Compound & Symmetry & Method & Remark & v_drift (electrons, F = 300 kV/cm) [10⁷ cm/s] \\
\hline
NbInO₄ & P2/c, #13 & ensemble Monte Carlo (on r2SCAN's valleys corrected by HSE06) & with couplings borrowed from higher states & 0.51 \\
Ga₂MgSiN₄ & I-42m, #121 & ensemble Monte Carlo (on r2SCAN's valleys corrected by HSE06) & - & 2.54 \\
pyrochlore Lu2Ti2O7 & Fd-3m & ensemble Monte Carlo (on r2SCAN's valleys corrected by HSE06) & with imaginary phonons left out & 0.48 \\